First-principles data

Formula & Case & Functional & Remark & Result \\
\hline
non-crystalline In-Ga oxide of metal composition In:Ga = 3:1 & Ga atom (neighbours O at 1.87, 1.87 and 1.93 Å; H at 1.54 Å; nearest metal In at 2.93 Å; 1.54 Å from the defect) at an O vacancy holding one H (charge 0; as H on metal; the missing O was bonded to 2 In and 1 Ga; nearest metals In at 2.0 Å, Ga at 2.2 Å, Ga at 2.9 Å, In at 3.3 Å and In at 3.6 Å) & LAK on r2SCAN geometries & a learned potential made the glass; it may ionize in a larger cell; this form is never the stable one in HSE06 & s-projected atomic spin population (PAW sphere) 0.009 electrons; p-orbital spin population in the atom's PAW sphere 0.010 electrons; d-orbital spin population in the atom's PAW sphere 0.002 electrons \\
a-In–Ga–Zn–O with cation ratio In:Ga:Zn = 1:1:4 & Ga atom (neighbours O at 1.86, 1.87 and 1.89 Å; nearest metal Zn at 2.90 Å; 1.8 Å from the defect) with the most spin in its sphere at an O vacancy holding one H (charge 0; as H on metal; the missing O was bonded to 1 Ga and 2 Zn; nearest metals Zn at 1.7 Å, Ga at 1.8 Å, Zn at 2.1 Å, Zn at 3.1 Å and Zn at 3.2 Å) & DFT-r2SCAN & a learned potential made the glass; it may ionize in a larger cell; this form is never the stable one in HSE06 & s-projected atomic spin population (PAW sphere) 0.138 electrons; p-orbital spin population in the atom's PAW sphere 0.114 electrons; d-orbital spin population in the atom's PAW sphere 0.002 electrons \\
a-In–Ga–Zn–O with cation ratio In:Ga:Zn = 2:1:1 & In atom (neighbours O at 2.03, 2.07, 2.12, 2.15 and 2.16 Å; nearest metal In at 3.14 Å; 4.92 Å from the defect) at an O vacancy with one H 3.2 Å away (charge 0; as H on metal; the missing O was bonded to 2 Ga and 1 Zn; the metals nearest to the vacant site are Ga at 1.8 Å, In at 1.9 Å, Zn at 1.9 Å, Ga at 3.2 Å and Ga at 3.3 Å) & HSE06 on r2SCAN geometries & a learned potential made the glass; this form is never the stable one in HSE06 & s-projected atomic spin population (PAW sphere) 0.003 electrons; p-orbital spin population in the atom's PAW sphere 0.001 electrons; d-orbital spin population in the atom's PAW sphere 0.001 electrons \\
non-crystalline In-Ga oxide of metal composition In:Ga = 1:1 & O atom (neighbours Ga at 2.07 Å (which has 5 O), In at 2.17 Å (6 O), In at 2.20 Å (6 O), In at 2.34 Å (4 O); 4.18 Å from the defect) at an O vacancy holding one H (charge 0; as H on metal; the missing O was bonded to 1 In and 2 Ga; nearest metals In at 2.1 Å, Ga at 2.1 Å, Ga at 2.2 Å, Ga at 3.1 Å and In at 3.4 Å) & HSE06 on r2SCAN geometries & a learned potential made the glass; this form is never the stable one in HSE06 & s-projected atomic spin population (PAW sphere) 0.010 electrons; p-orbital spin population in the atom's PAW sphere 0.055 electrons \\
non-crystalline In-Ga oxide of metal composition In:Ga = 1:2 & In atom (neighbours O at 2.12, 2.14, 2.15, 2.15 and 2.18 Å; nearest metal Ga at 2.99 Å; 4.32 Å from the defect) at an O vacancy holding one H (charge 0; as H on metal; the missing O was bonded to 1 In and 2 Ga; nearest metals Ga at 1.8 Å, In at 2.2 Å, Ga at 2.3 Å, Ga at 3.3 Å and Ga at 3.7 Å) & HSE06 on r2SCAN geometries & a learned potential made the glass; this form is never the stable one in HSE06 & s-projected atomic spin population (PAW sphere) 0.006 electrons; p-orbital spin population in the atom's PAW sphere 0.003 electrons; d-orbital spin population in the atom's PAW sphere 0.001 electrons \\
a-In–Ga–Zn–O with cation ratio In:Ga:Zn = 1:3:2 & Ga atom (neighbours O at 1.82, 1.85, 1.85 and 1.92 Å; nearest metal In at 3.01 Å; 4.56 Å from the defect) at an O vacancy with one H 2.4 Å away (charge 0; as H on metal; the missing O was bonded to 2 In, 1 Ga and 1 Zn; the metals nearest to the vacant site are In at 2.0 Å, In at 2.1 Å, Ga at 2.2 Å, Zn at 2.5 Å and Zn at 3.6 Å) & DFT-r2SCAN & a learned potential made the glass; this form is never the stable one in HSE06 & s-projected atomic spin population (PAW sphere) 0.007 electrons; p-orbital spin population in the atom's PAW sphere 0.008 electrons; d-orbital spin population in the atom's PAW sphere 0.001 electrons \\
a-In–Ga–Zn–O with cation ratio In:Ga:Zn = 2:1:3 & In atom (neighbours O at 2.20, 2.20, 2.24, 2.28 and 2.37 Å; nearest metal Zn at 2.99 Å; 2.13 Å from the defect) with the most spin in its sphere at an O vacancy with one H 2.9 Å away (charge 0; as H on metal; the missing O was bonded to 3 In; the metals nearest to the vacant site are In at 2.1 Å, In at 2.5 Å, In at 2.6 Å, Ga at 2.7 Å and Ga at 3.1 Å) & DFT-r2SCAN & a learned potential made the glass; the structure isn't a minimum in HSE06; it may ionize in a larger cell; this form is never the stable one in HSE06 & s-projected atomic spin population (PAW sphere) 0.146 electrons; p-orbital spin population in the atom's PAW sphere 0.067 electrons; d-orbital spin population in the atom's PAW sphere 0.002 electrons \\
a-In–Ga–Zn–O with cation ratio In:Ga:Zn = 1:2:1 & O atom (neighbours Ga at 1.84 Å (which has 3 O), Zn at 1.88 Å (4 O), In at 2.04 Å (6 O); 3.01 Å from the defect) at an O vacancy holding one H (charge 0; as H on metal; the missing O was bonded to 2 Ga and 1 Zn; nearest metals Zn at 1.7 Å, Ga at 1.9 Å, Ga at 1.9 Å, Ga at 3.1 Å and Zn at 3.3 Å) & HSE06 on r2SCAN geometries & a learned potential made the glass; it may ionize in a larger cell; this form is never the stable one in HSE06 & s-projected atomic spin population (PAW sphere) 0.009 electrons; p-orbital spin population in the atom's PAW sphere 0.039 electrons \\
a-In–Ga–Zn–O with cation ratio In:Ga:Zn = 1:1:2 & Ga atom (neighbours O at 1.81, 1.82 and 1.86 Å; nearest metal Ga at 2.85 Å; 1.98 Å from the defect) with the most spin in its sphere at an O vacancy with one H 3.4 Å away (charge 0; as H on metal; the missing O was bonded to 2 Ga and 1 Zn; the metals nearest to the vacant site are Ga at 1.3 Å, Ga at 2.0 Å, Zn at 2.6 Å, Zn at 3.1 Å and Zn at 3.4 Å) & DFT-r2SCAN & a learned potential made the glass; this form is never the stable one in HSE06 & s-projected atomic spin population (PAW sphere) 0.057 electrons; p-orbital spin population in the atom's PAW sphere 0.094 electrons; d-orbital spin population in the atom's PAW sphere 0.012 electrons \\
a-InGaZnO$_{4}$ at a low density of 4.75 g/cm³ & In atom (neighbours O at 2.07, 2.15, 2.22, 2.22, 2.24 and 2.25 Å; nearest metal Zn at 2.99 Å; 6.53 Å from the defect) at interstitial H (charge 0; as a hydroxyl; nearest metals Ga at 2.4 Å, Zn at 2.6 Å, In at 2.7 Å, Ga at 3.2 Å and Zn at 3.2 Å) & LAK on r2SCAN geometries & a learned potential made the glass; it may ionize in a larger cell & s-projected atomic spin population (PAW sphere) 0.003 electrons; p-orbital spin population in the atom's PAW sphere 0.000 electrons; d-orbital spin population in the atom's PAW sphere 0.000 electrons \\
non-crystalline Ga-Zn oxide of metal composition Ga:Zn = 2:1 & Ga atom (neighbours O at 1.81, 1.82, 1.86 and 1.88 Å; nearest metal Ga at 2.76 Å; 7.75 Å from the defect) at an O vacancy holding one H (charge 0; as H on metal; the missing O was bonded to 2 Ga and 1 Zn; nearest metals Ga at 1.8 Å, Ga at 1.8 Å, Zn at 2.2 Å, Ga at 3.0 Å and Zn at 3.1 Å) & LAK on r2SCAN geometries & a learned potential made the glass; this form is never the stable one in HSE06 & s-projected atomic spin population (PAW sphere) 0.002 electrons; p-orbital spin population in the atom's PAW sphere 0.001 electrons; d-orbital spin population in the atom's PAW sphere 0.001 electrons \\
a-In–Ga–Zn–O with cation ratio In:Ga:Zn = 1:4:1 & Ga atom (neighbours O at 1.90, 1.92, 1.97 and 2.07 Å; nearest metal In at 3.11 Å; 1.79 Å from the defect) with the most spin in its sphere at an O vacancy (charge +1; the missing O was bonded to 3 Ga; nearest metals Ga at 1.8 Å, Ga at 2.1 Å, Ga at 3.0 Å, Zn at 3.1 Å and Ga at 3.5 Å) & DFT-r2SCAN & a learned potential made the glass; this form is never the stable one in HSE06 & s-projected atomic spin population (PAW sphere) 0.124 electrons; p-orbital spin population in the atom's PAW sphere 0.105 electrons; d-orbital spin population in the atom's PAW sphere 0.005 electrons \\
amorphous Ga-Zn oxide (Ga:Zn = 5:1) & H atom (no metal; nearest O at 2.75 and 2.83 Å; H at 0.746 Å) at an O vacancy with two H 2.3 and 2.4 Å away (charge +1; as H2; the missing O was bonded to 3 Ga; the metals nearest to the vacant site are Ga at 1.7 Å, Ga at 2.6 Å, Ga at 2.8 Å, Ga at 2.9 Å and Ga at 3.4 Å) & LAK on r2SCAN geometries & a learned potential made the glass; this form is never the stable one in HSE06 & s-projected atomic spin population (PAW sphere) 0.001 electrons \\
amorphous In-Ga-Zn oxide (In:Ga:Zn = 2:1:2) & In atom (neighbours O at 2.07, 2.10, 2.12 and 2.20 Å; nearest metal In at 3.13 Å; 2.05 Å from the defect) with the most spin in its sphere at an O vacancy with one H 3.6 Å away (charge 0; as H on metal; the missing O was bonded to 1 In, 1 Ga and 1 Zn; the metals nearest to the vacant site are In at 1.9 Å, In at 2.0 Å, In at 2.1 Å, In at 3.3 Å and In at 3.8 Å) & LAK on r2SCAN geometries & a learned potential made the glass; this form is never the stable one in HSE06 & s-projected atomic spin population (PAW sphere) 0.064 electrons; p-orbital spin population in the atom's PAW sphere 0.044 electrons; d-orbital spin population in the atom's PAW sphere 0.007 electrons \\
non-crystalline In-Ga oxide of metal composition In:Ga = 1:5 & Ga atom (neighbours O at 1.81, 1.87, 1.88 and 1.89 Å; nearest metal Ga at 2.95 Å; 4.23 Å from the defect) at an O vacancy holding one H (charge 0; as H on metal; the missing O was bonded to 3 Ga; nearest metals Ga at 1.8 Å, Ga at 2.1 Å, Ga at 2.1 Å, In at 3.2 Å and Ga at 3.4 Å) & DFT-r2SCAN & a learned potential made the glass; it may ionize in a larger cell; this form is never the stable one in HSE06 & s-projected atomic spin population (PAW sphere) 0.005 electrons; p-orbital spin population in the atom's PAW sphere 0.003 electrons; d-orbital spin population in the atom's PAW sphere 0.000 electrons \\
non-crystalline In-Ga oxide of metal composition In:Ga = 2:1 & O atom (neighbours In at 2.07 Å (which has 5 O), In at 2.15 Å (6 O), In at 2.33 Å (7 O), In at 2.38 Å (7 O); 3.71 Å from the defect) at an O vacancy holding one H (charge 0; as H on metal; the missing O was bonded to 2 In and 2 Ga; nearest metals In at 1.8 Å, Ga at 2.1 Å, In at 2.5 Å, Ga at 2.9 Å and In at 3.0 Å) & LAK on r2SCAN geometries & a learned potential made the glass; it may ionize in a larger cell; this form is never the stable one in HSE06 & s-projected atomic spin population (PAW sphere) 0.003 electrons; p-orbital spin population in the atom's PAW sphere 0.047 electrons \\
non-crystalline Ga-Zn oxide of metal composition Ga:Zn = 1:5 & Zn atom (neighbours O at 1.97, 2.00 and 2.04 Å; H at 1.67 Å; nearest metal Zn at 2.83 Å; 1.67 Å from the defect) at an O vacancy holding one H (charge 0; as H on metal; the missing O was bonded to 1 Ga and 2 Zn; nearest metals Ga at 1.8 Å, Zn at 1.9 Å, Zn at 1.9 Å, Zn at 3.2 Å and Zn at 3.3 Å) & HSE06 on r2SCAN geometries & a learned potential made the glass; it may ionize in a larger cell; this form is never the stable one in HSE06 & s-projected atomic spin population (PAW sphere) -0.002 electrons; p-orbital spin population in the atom's PAW sphere 0.002 electrons; d-orbital spin population in the atom's PAW sphere 0.010 electrons \\
amorphous Ga-Zn oxide (Ga:Zn = 1:1) & O atom (neighbours Ga at 1.85 Å (which has 4 O), Zn at 1.87 Å (3 O), Zn at 1.95 Å (4 O); 3.61 Å from the defect) at an O vacancy holding one H (charge 0; as H on metal; the missing O was bonded to 2 Ga and 2 Zn; nearest metals Ga at 1.7 Å, Ga at 1.9 Å, Zn at 2.2 Å, Zn at 2.4 Å and Zn at 3.5 Å) & DFT-r2SCAN & a learned potential made the glass; this form is never the stable one in HSE06 & s-projected atomic spin population (PAW sphere) 0.007 electrons; p-orbital spin population in the atom's PAW sphere 0.056 electrons \\
non-crystalline In-Zn oxide of metal composition In:Zn = 1:1 & In atom (neighbours O at 2.05, 2.13 and 2.21 Å; nearest metal Zn at 2.95 Å; 2.86 Å from the defect) with the most spin in its sphere at an O vacancy holding one H (charge 0; as H on metal; the missing O was bonded to 2 In and 1 Zn; nearest metals Zn at 1.9 Å, In at 2.1 Å, In at 2.9 Å, In at 3.2 Å and In at 3.4 Å) & HSE06 on r2SCAN geometries & a learned potential made the glass; it may ionize in a larger cell; this form is never the stable one in HSE06 & s-projected atomic spin population (PAW sphere) 0.260 electrons; p-orbital spin population in the atom's PAW sphere 0.095 electrons; d-orbital spin population in the atom's PAW sphere -0.004 electrons \\
a-In–Ga–Zn–O with cation ratio In:Ga:Zn = 1:3:6 & O atom (neighbours Ga at 1.90 Å (which has 3 O), Zn at 1.97 Å (4 O), Zn at 2.09 Å (5 O), Zn at 2.20 Å (4 O); 2.43 Å from the defect) at an O vacancy with one H 2.3 Å away (charge 0; as H on metal; the missing O was bonded to 1 Ga and 2 Zn; the metals nearest to the vacant site are Ga at 1.7 Å, Zn at 1.8 Å, Zn at 2.2 Å, Zn at 2.6 Å and Ga at 3.2 Å) & DFT-r2SCAN & a learned potential made the glass; this form is never the stable one in HSE06 & s-projected atomic spin population (PAW sphere) 0.001 electrons; p-orbital spin population in the atom's PAW sphere 0.035 electrons \\
a-In–Ga–Zn–O with cation ratio In:Ga:Zn = 5:1:6 & In atom (neighbours O at 2.06, 2.12, 2.18 and 2.27 Å; nearest metal Zn at 2.75 Å; 2.03 Å from the defect) with the most spin in its sphere at an O vacancy holding one H (charge 0; as H on metal; the missing O was bonded to 2 In and 2 Zn; nearest metals Zn at 1.9 Å, In at 2.0 Å, In at 2.0 Å, Zn at 2.3 Å and Zn at 3.1 Å) & DFT-r2SCAN & a learned potential made the glass; it may ionize in a larger cell; this form is never the stable one in HSE06 & s-projected atomic spin population (PAW sphere) 0.078 electrons; p-orbital spin population in the atom's PAW sphere 0.058 electrons; d-orbital spin population in the atom's PAW sphere 0.010 electrons \\
amorphous In-Ga-Zn oxide (In:Ga:Zn = 2:3:1) & Zn atom (neighbours O at 1.92, 1.99, 2.05 and 2.45 Å; H at 1.72 Å; nearest metal Ga at 2.99 Å; 1.72 Å from the defect) at an O vacancy holding one H (charge 0; as H on metal; the missing O was bonded to 2 In, 1 Ga and 1 Zn; nearest metals In at 2.0 Å, Zn at 2.2 Å, Ga at 2.4 Å, In at 2.9 Å and Ga at 3.5 Å) & LAK on r2SCAN geometries & a learned potential made the glass; it may ionize in a larger cell; this form is never the stable one in HSE06 & s-projected atomic spin population (PAW sphere) 0.003 electrons; p-orbital spin population in the atom's PAW sphere 0.005 electrons; d-orbital spin population in the atom's PAW sphere 0.006 electrons \\
a-In–Ga–Zn–O with cation ratio In:Ga:Zn = 3:2:1 & In atom (neighbours O at 2.05, 2.16, 2.19, 2.21, 2.36 and 2.60 Å; nearest metal Zn at 3.18 Å; 4.51 Å from the defect) at an O vacancy with one H 3.1 Å away (charge 0; as H on metal; the missing O was bonded to 2 In and 2 Ga; the metals nearest to the vacant site are Zn at 2.2 Å, In at 2.2 Å, In at 2.3 Å, In at 2.5 Å and Ga at 3.6 Å) & LAK on r2SCAN geometries & a learned potential made the glass; it may ionize in a larger cell; this form is never the stable one in HSE06 & s-projected atomic spin population (PAW sphere) 0.010 electrons; p-orbital spin population in the atom's PAW sphere 0.002 electrons; d-orbital spin population in the atom's PAW sphere 0.000 electrons \\
amorphous In-Zn oxide (In:Zn = 1:5) & O atom (neighbours Zn at 1.98 Å (which has 4 O), Zn at 2.02 Å (4 O), Zn at 2.02 Å (4 O), In at 2.13 Å (4 O); 4.78 Å from the defect) at an O vacancy holding one H (charge 0; as H on metal; the missing O was bonded to 1 In and 3 Zn; nearest metals Zn at 1.9 Å, Zn at 2.2 Å, Zn at 2.2 Å, In at 2.7 Å and Zn at 3.1 Å) & LAK on r2SCAN geometries & a learned potential made the glass; it may ionize in a larger cell; this form is never the stable one in HSE06 & s-projected atomic spin population (PAW sphere) 0.004 electrons; p-orbital spin population in the atom's PAW sphere 0.048 electrons \\